First-principles data

Within HSE06 on r²SCAN geometries, an In atom (neighbours O at 2.08, 2.13, 2.15, 2.18, 2.21 and 2.44 Å; nearest metal Zn at 3.09 Å; 4.77 Å from the defect) at an O vacancy (charge +1; the missing O was bonded to 3 In; nearest metals In at 2.1 Å, In at 2.2 Å, In at 2.6 Å, In at 3.3 Å and Zn at 3.5 Å) in amorphous In-Ga-Zn oxide (In:Ga:Zn = 2:1:2) (remark: a learned potential made the glass; this form is never the stable one in HSE06) is found to have a net s spin on the atom (in its PAW sphere) of 0.002 electrons, a net p spin on the atom (in its PAW sphere) of 0.001 electrons and a net d spin on the atom (in its PAW sphere) of 0.000 electrons.

A Zn atom (neighbours O at 1.93, 2.02, 2.04, 2.05 and 2.28 Å; nearest metal Ga at 2.67 Å; 5.21 Å from the defect) at an O vacancy holding one H (charge 0; as H on metal; the missing O was bonded to 1 In, 1 Ga and 1 Zn; nearest metals In at 1.9 Å, Zn at 2.1 Å, Ga at 2.3 Å, In at 3.3 Å and In at 3.4 Å) in amorphous phase of In-Ga-Zn-O with 2:3:1 cation stoichiometry was studied in r²SCAN (remark: a learned potential made the glass; it may ionize in a larger cell; this form is never the stable one in HSE06), where its net s spin on the atom (in its PAW sphere) equals 0.003 electrons, its net p spin on the atom (in its PAW sphere) equals 0.003 electrons and its net d spin on the atom (in its PAW sphere) equals 0.001 electrons.

Within HSE06 on r²SCAN geometries, an H atom (neighbours Ga at 1.70 Å (which has 4 O), Zn at 1.81 Å (3 O); nearest O at 2.53 and 2.58 Å) at an O vacancy holding one H (charge 0; as H on metal; the missing O was bonded to 2 Ga and 1 Zn; nearest metals Ga at 1.8 Å, Ga at 2.0 Å, Zn at 2.1 Å, Ga at 2.9 Å and Ga at 3.6 Å) in amorphous phase of In-Ga-Zn-O with 1:4:1 cation stoichiometry (remark: a learned potential made the glass; it may ionize in a larger cell; this form is never the stable one in HSE06) is found to have a net s spin on the atom (in its PAW sphere) of 0.025 electrons.

A Zn atom (neighbours O at 1.93, 1.99, 2.06, 2.11 and 2.14 Å; nearest metal Ga at 2.81 Å; 4.71 Å from the defect) at an O vacancy (charge +1; the missing O was bonded to 2 Ga and 1 Zn; nearest metals Ga at 1.6 Å, Zn at 1.9 Å, Ga at 2.5 Å, Ga at 3.0 Å and In at 3.5 Å) in amorphous phase of In-Ga-Zn-O with 1:3:2 cation stoichiometry was studied in r²SCAN (remark: a learned potential made the glass; it may ionize in a larger cell; this form is never the stable one in HSE06), where its net s spin on the atom (in its PAW sphere) equals 0.005 electrons, its net p spin on the atom (in its PAW sphere) equals 0.002 electrons and its net d spin on the atom (in its PAW sphere) equals 0.001 electrons.

An O atom (neighbours Ga at 1.88 Å (which has 3 O), Ga at 1.92 Å (5 O), Ga at 1.93 Å (5 O); 2.9 Å from the defect) at an O vacancy (charge +1; the missing O was bonded to 3 Ga; nearest metals Ga at 1.8 Å, Ga at 1.9 Å, Ga at 2.2 Å, Ga at 3.4 Å and Ga at 3.5 Å) in amorphous Ga2O3 (a-Ga2O3) was studied in HSE06 on r²SCAN geometries (remark: a learned potential made the glass; this form is never the stable one in HSE06), where its net s spin on the atom (in its PAW sphere) equals 0.007 electrons and its net p spin on the atom (in its PAW sphere) equals 0.066 electrons.

A Ga atom (neighbours O at 1.83, 1.84 and 1.93 Å; H at 1.63 Å; nearest metal In at 2.93 Å; 1.63 Å from the defect) at an O vacancy holding one H (charge 0; as H on metal; the missing O was bonded to 1 In and 2 Ga; nearest metals In at 1.9 Å, Ga at 2.0 Å, Ga at 2.3 Å, Ga at 3.2 Å and Ga at 3.6 Å) in amorphous In-Ga oxide (In:Ga = 1:5) was studied in HSE06 on r²SCAN geometries (remark: a learned potential made the glass; this form is never the stable one in HSE06), where its net s spin on the atom (in its PAW sphere) equals 0.026 electrons, its net p spin on the atom (in its PAW sphere) equals 0.041 electrons and its net d spin on the atom (in its PAW sphere) equals 0.007 electrons.

An In atom (neighbours O at 2.13, 2.16, 2.28, 2.29 and 2.39 Å; nearest metal Ga at 3.21 Å; 1.94 Å from the defect) with the most spin in its sphere at an O vacancy (charge +1; the missing O was bonded to 3 In and 1 Ga; nearest metals In at 1.9 Å, In at 2.0 Å, Ga at 2.4 Å, In at 2.8 Å and Zn at 3.3 Å) in amorphous phase of In-Ga-Zn-O with 2:1:1 cation stoichiometry was studied in LAK on r²SCAN geometries (remark: a learned potential made the glass; it may ionize in a larger cell; this form is never the stable one in HSE06), where its net s spin on the atom (in its PAW sphere) equals 0.138 electrons, its net p spin on the atom (in its PAW sphere) equals 0.067 electrons and its net d spin on the atom (in its PAW sphere) equals -0.001 electrons.

Within LAK on r²SCAN geometries, an O atom (neighbours Ga at 1.83 Å (which has 4 O), In at 2.18 Å (5 O), In at 2.19 Å (5 O); 2.42 Å from the defect) at interstitial H (charge 0; as H on metal; nearest metals In at 2.3 Å, Ga at 3.1 Å, In at 3.1 Å, Zn at 3.2 Å and In at 3.2 Å) in low-density amorphous structure of InGaZnO4 at 5.24 grams per cubic centimetre (remark: a learned potential made the glass; this form is never the stable one in HSE06) is found to have a net s spin on the atom (in its PAW sphere) of 0.003 electrons and a net p spin on the atom (in its PAW sphere) of 0.089 electrons.

An In atom (neighbours O at 2.10, 2.12, 2.13 and 2.20 Å; nearest metal Ga at 3.13 Å; 2.39 Å from the defect) at an O vacancy (charge +1; the missing O was bonded to 2 In and 1 Ga; nearest metals Ga at 2.0 Å, In at 2.3 Å, In at 2.4 Å, Ga at 2.9 Å and In at 3.5 Å) in amorphous indium gallium oxide with an atomic In:Ga ratio of 3:1 was studied in r²SCAN (remark: a learned potential made the glass; it may ionize in a larger cell; this form is never the stable one in HSE06), where its net s spin on the atom (in its PAW sphere) equals 0.016 electrons, its net p spin on the atom (in its PAW sphere) equals 0.006 electrons and its net d spin on the atom (in its PAW sphere) equals 0.003 electrons.

Within r²SCAN, an O atom (neighbours Ga at 1.87 Å (which has 3 O), Zn at 1.97 Å (4 O), Zn at 2.01 Å (4 O), In at 2.44 Å (6 O); 2.86 Å from the defect) at an O vacancy (charge +1; the missing O was bonded to 1 In, 1 Ga and 1 Zn; nearest metals Ga at 1.7 Å, In at 2.3 Å, Zn at 2.4 Å, In at 2.9 Å and Zn at 3.2 Å) in amorphous In-Ga-Zn oxide (In:Ga:Zn = 4:2:3) (remark: a learned potential made the glass; it may ionize in a larger cell; this form is never the stable one in HSE06) is found to have a net s spin on the atom (in its PAW sphere) of 0.005 electrons and a net p spin on the atom (in its PAW sphere) of 0.049 electrons.

Within HSE06 on r²SCAN geometries, a Zn atom (neighbours O at 1.94, 1.96 and 1.99 Å; H at 1.75 Å; nearest metal Zn at 2.77 Å; 1.75 Å from the defect) at interstitial H (charge 0; as H on metal; nearest metals Zn at 1.7 Å, Zn at 1.7 Å, Zn at 2.4 Å, Ga at 3.0 Å and Ga at 3.3 Å) in amorphous Ga-Zn oxide (Ga:Zn = 1:5) (remark: a learned potential made the glass; this form is never the stable one in HSE06) is found to have a net s spin on the atom (in its PAW sphere) of -0.003 electrons, a net p spin on the atom (in its PAW sphere) of 0.020 electrons and a net d spin on the atom (in its PAW sphere) of 0.039 electrons.

A Zn atom (neighbours O at 1.85, 1.90 and 2.00 Å; H at 1.81 Å; nearest metal Zn at 2.83 Å; 1.81 Å from the defect) at interstitial H (charge 0; as H on metal; nearest metals Zn at 1.8 Å, Zn at 1.8 Å, Zn at 2.1 Å, Zn at 2.4 Å and Ga at 3.0 Å) in amorphous phase of In-Ga-Zn-O with 1:3:6 cation stoichiometry was studied in r²SCAN (remark: a learned potential made the glass; the structure isn't a minimum in HSE06; this form is never the stable one in HSE06), where its net s spin on the atom (in its PAW sphere) equals -0.005 electrons, its net p spin on the atom (in its PAW sphere) equals 0.015 electrons and its net d spin on the atom (in its PAW sphere) equals 0.040 electrons.